{"compound": "NbMoCu3Al3", "space_group": "Pmm2", "method": "r2SCAN", "distance from aluminum to the furthest atom in its first coordination sphere [Å]": 2.986}
{"compound": "Ga2Al2NP3", "space_group": "Cm", "system": "biaxially strained by +2% in the (100) plane", "method": "HSE06", "distance from aluminum to the furthest atom in its first coordination sphere [Å]": 2.117, "strain perpendicular to the (100) plane [%]": -0.869}
{"compound": "BAl6P2As5", "space_group": "Imm2", "system": "+1% biaxial strain in the (001) plane", "method": "r2SCAN", "distance from aluminum to the furthest atom in its first coordination sphere [Å]": 2.441, "strain perpendicular to the (001) plane [%]": -0.853}
{"compound": "PtCo2CuRuAl5", "space_group": "Cm", "system": "uniaxial strain ε = +1.5% along [010]", "method": "r2SCAN", "distance from aluminum to the furthest atom in its first coordination sphere [Å]": 3.078, "strain averaged over the two transverse directions [%]": -0.415}
{"compound": "CdAl2O4", "space_group": "Imma", "method": "HSE06", "distance from aluminum to the furthest atom in its first coordination sphere [Å]": 2.045}
{"compound": "ScAl4N5", "space_group": "Immm", "system": "biaxially strained by -1.2% in the (001) plane", "method": "r2SCAN", "distance from aluminum to the furthest atom in its first coordination sphere [Å]": 2.096, "strain perpendicular to the (001) plane [%]": 0.417}
{"compound": "La4Y3AlO12", "space_group": "P-1", "method": "r2SCAN", "distance from aluminum to the furthest atom in its first coordination sphere [Å]": 2.028}
{"compound": "TiNbMoAl2", "space_group": "P-1", "system": "uniaxial strain ε = +1% along [001]", "method": "r2SCAN", "distance from aluminum to the furthest atom in its first coordination sphere [Å]": 3.195, "strain averaged over the two transverse directions [%]": -0.343}
{"compound": "Al3B3N5Sb", "space_group": "Cm", "system": "under 2.5 GPa", "method": "r2SCAN+D3(BJ)", "distance from aluminum to the furthest atom in its first coordination sphere [Å]": 1.921, "volume strain ε_V [%]": -9.973}
{"compound": "Co2Ni3Cu2Al7", "space_group": "Amm2", "system": "biaxially strained by -3% in the (010) plane", "method": "r2SCAN", "distance from aluminum to the furthest atom in its first coordination sphere [Å]": 2.929, "strain perpendicular to the (010) plane [%]": 1.681}
{"compound": "C6H6AlIO2", "space_group": "P-1", "method": "HSE06+D3", "distance from aluminum to the furthest atom in its first coordination sphere [Å]": 1.712}
{"compound": "InAlSe3", "space_group": "Cmc2_1", "system": "biaxially strained by -1.5% in the (010) plane", "method": "HSE06+D3", "distance from aluminum to the furthest atom in its first coordination sphere [Å]": 2.417, "strain perpendicular to the (010) plane [%]": 1.373}